Calculated properties

r2SCAN+D3(BJ) gives MoWS$_{2}$Se$_{2}$ (Cm) (+0.75% (100) biaxial strain) a cell volume per atom of 19.5 Å³ per atom.
PBEsol predicts that Ag$_{3}$Ir$_{3}$Mo$_{2}$W$_{4}$ (Pm) (-2% (001) biaxial strain) has a cell volume per atom of 14.8 Å³ per atom.